When the reaction CF3Cl(g) → CF2Cl(g) + F(g) is calculated with B2GP-PLYP-D3(BJ)//ωB97X-D3(BJ) (remark: not checked against measurements), the dissociation energy at 0 K is 5.12 eV.
We ran ωB97M-V//ωB97X-D3(BJ) on the gas-phase dissociation HfCp(NMe2)3 → Hf(NMe2)3 + Cp (remark: not checked against measurements) and found that its dissociation energy at 0 K is 4.46 eV.
We ran CCSD(T)//ωB97X-D3(BJ) on the reaction GaF2Cl(g) → GaF2(g) + Cl(g) (remark: not checked against measurements) and found that its dissociation energy at 0 K is 4.17 eV.
When the gas-phase dissociation InMe3(PMe3) → InMe3 + PMe3 is calculated with ωB97M-V//ωB97X-D3(BJ) (remark: not checked against measurements), the dissociation energy at 0 K is 0.70 eV.
When the reaction SnF(g) → Sn(g) + F(g) is calculated with ωB97M-V//ωB97X-D3(BJ) (remark: not checked against measurements; an atom's spin-orbit lowering may be too small), the dissociation energy at 0 K is 4.93 eV.
We ran PBE0-D3(BJ)//ωB97X-D3(BJ) on the gas-phase dissociation Ir(thd)(CO)2 → Ir(thd)(CO) + CO (thd: 2,2,6,6-tetramethyl-3,5-heptanedionato) (remark: not checked against measurements) and found that its dissociation energy at 0 K is 3.12 eV.
We ran CCSD(T)//ωB97X-D3(BJ) on the reaction MgClBr(g) → MgCl(g) + Br(g) (remark: not checked against measurements) and found that its dissociation energy at 0 K is 4.11 eV.
When the gas-phase dissociation GeMe3(OiPr) → GeMe3 + OiPr is calculated with r2SCAN-D4//ωB97X-D3(BJ) (remark: not checked against measurements), the dissociation energy at 0 K is 3.82 eV.